Calculated properties

C17H16O in P21, monoclinic; r²SCAN+rVV10; C–H nearest-neighbor distance 1.08 Å; C–C nearest-neighbor distance 1.34 Å; C–O nearest-neighbor distance 1.36 Å
SrLaIn2 in P21/m, monoclinic; r²SCAN; In–In nearest-neighbor distance 3.00 Å; La–In nearest-neighbor distance 3.32 Å; Sr–In nearest-neighbor distance 3.55 Å
BiNiSc2O6 in R3, rhombohedral; r²SCAN+U; Sc–O nearest-neighbor distance 2.06 Å; Ni–O nearest-neighbor distance 2.11 Å; Bi–O nearest-neighbor distance 2.20 Å
K2Mg2Nb4O13 in C2/m, monoclinic; r²SCAN; Nb–O nearest-neighbor distance 1.80 Å; Mg–O nearest-neighbor distance 1.99 Å; K–O nearest-neighbor distance 2.72 Å
CaCu2Zn4 in I4/mmm, tetragonal; r²SCAN; Cu–Cu nearest-neighbor distance 2.50 Å; Zn–Zn nearest-neighbor distance 2.50 Å; Ca–Zn nearest-neighbor distance 2.84 Å
TaCoNi4 in P6/mmm, hexagonal; r²SCAN; Ni–Ni nearest-neighbor distance 2.31 Å; Ta–Co nearest-neighbor distance 2.48 Å
CsRb2PbBr5 in Immm, orthorhombic; r²SCAN+rVV10; Pb–Br nearest-neighbor distance 2.86 Å; Rb–Br nearest-neighbor distance 3.35 Å; Cs–Br nearest-neighbor distance 4.01 Å
LaRhBi in P-62m, hexagonal; r²SCAN; Rh–Bi nearest-neighbor distance 2.91 Å; La–Rh nearest-neighbor distance 3.15 Å
YNbPd2Sn2 in Pmn21; r²SCAN; Nb–Pd nearest-neighbor distance 2.58 Å; Pd–Sn nearest-neighbor distance 2.65 Å; Y–Pd nearest-neighbor distance 2.81 Å
Fe2Ga3 in P-3m1, trigonal; r²SCAN; Fe–Ga nearest-neighbor distance 2.42 Å
PmZn3P3 in P63/mmc, hexagonal; r²SCAN; Zn–P nearest-neighbor distance 2.32 Å; Pm–P nearest-neighbor distance 2.90 Å
CuRh2O6 in P42/mnm, tetragonal; r²SCAN+U; Rh–O nearest-neighbor distance 1.92 Å; Cu–O nearest-neighbor distance 1.95 Å
Ra2ScWO6 in R-3m, rhombohedral; r²SCAN+U; W–O nearest-neighbor distance 2.00 Å; Sc–O nearest-neighbor distance 2.15 Å; Ra–O nearest-neighbor distance 2.91 Å
Cs2TlTiCl6 in P-1, triclinic; r²SCAN+U+rVV10; Ti–Cl nearest-neighbor distance 2.43 Å; Tl–Cl nearest-neighbor distance 3.02 Å; Cs–Cl nearest-neighbor distance 3.52 Å
Ce2SnBr8 in C2/m, monoclinic; r²SCAN+rVV10; Ce–Br nearest-neighbor distance 2.92 Å; Sn–Br nearest-neighbor distance 2.94 Å
Dy3Os in Pnma, orthorhombic; r²SCAN; Dy–Os nearest-neighbor distance 2.72 Å
RhGe2 in I4/mcm, tetragonal; r²SCAN; Ge–Ge nearest-neighbor distance 2.53 Å; Rh–Ge nearest-neighbor distance 2.61 Å
Rb2KTiCl6 in Immm, orthorhombic; r²SCAN+U+rVV10; Ti–Cl nearest-neighbor distance 2.41 Å; K–Cl nearest-neighbor distance 2.89 Å; Rb–Cl nearest-neighbor distance 3.71 Å
SrPdAuAs2 in P4/nmm, tetragonal; r²SCAN; Pd–As nearest-neighbor distance 2.48 Å; Au–As nearest-neighbor distance 2.70 Å; Sr–As nearest-neighbor distance 3.37 Å
HfZrSi in P-62m, hexagonal; r²SCAN; Hf–Si nearest-neighbor distance 2.64 Å; Zr–Si nearest-neighbor distance 2.91 Å
ScPtGaGe in Cmc21; r²SCAN; Ga–Ge nearest-neighbor distance 2.55 Å; Pt–Ge nearest-neighbor distance 2.56 Å; Sc–Pt nearest-neighbor distance 2.81 Å
CuAl5Te8 in C2, monoclinic; r²SCAN+rVV10; Cu–Te nearest-neighbor distance 2.58 Å; Al–Te nearest-neighbor distance 2.59 Å
Fr2CoF6 in Fm-3m, cubic; r²SCAN+U; Co–F nearest-neighbor distance 1.79 Å; Fr–F nearest-neighbor distance 3.26 Å
K2EuIO6 in Fm-3m, cubic; r²SCAN; I–O nearest-neighbor distance 1.88 Å; Eu–O nearest-neighbor distance 2.28 Å; K–O nearest-neighbor distance 2.95 Å
Sr2GaAlTe5 in Cmc21; r²SCAN+rVV10; Ga–Te nearest-neighbor distance 2.58 Å; Al–Te nearest-neighbor distance 2.62 Å; Sr–Te nearest-neighbor distance 3.32 Å
BaEu(CN2)Br2 in Cm, monoclinic; r²SCAN; C–N nearest-neighbor distance 1.23 Å; Eu–N nearest-neighbor distance 2.62 Å; Ba–N nearest-neighbor distance 2.76 Å; Eu–Br nearest-neighbor distance 3.16 Å
ZrCo3B2 in R-3m, rhombohedral; r²SCAN; Co–B nearest-neighbor distance 2.02 Å; Zr–B nearest-neighbor distance 2.63 Å; Zr–Co nearest-neighbor distance 2.72 Å
CdCN3H6I3 in Cc; r²SCAN+rVV10; N–H nearest-neighbor distance 1.01 Å; C–N nearest-neighbor distance 1.33 Å; H–I nearest-neighbor distance 2.75 Å; Cd–I nearest-neighbor distance 2.77 Å
GdLuCu2O2S2 in P4mm; r²SCAN; Lu–O nearest-neighbor distance 2.18 Å; Gd–O nearest-neighbor distance 2.26 Å; Cu–S nearest-neighbor distance 2.38 Å
Zr2Ir5Sn in Pbam, orthorhombic; r²SCAN; Zr–Ir nearest-neighbor distance 2.72 Å; Ir–Sn nearest-neighbor distance 2.75 Å; Ir–Ir nearest-neighbor distance 2.80 Å
CsNa2(CO3)2 in C2/m, monoclinic; r²SCAN; C–O nearest-neighbor distance 1.28 Å; Na–O nearest-neighbor distance 2.28 Å; Cs–O nearest-neighbor distance 3.23 Å
Ba3SrCa2W2O12 in P1; r²SCAN; W–O nearest-neighbor distance 1.92 Å; Ca–O nearest-neighbor distance 2.28 Å; Sr–O nearest-neighbor distance 2.58 Å; Ba–O nearest-neighbor distance 2.68 Å